First-principles data

1. gaseous H3PO4⁺, doublet, cation of: phosphoric acid: ωB97X-D3(BJ) Hirshfeld ρ_s(P) 0.05, Hirshfeld spin population of the oxygen atom with no attached hydrogen 0.85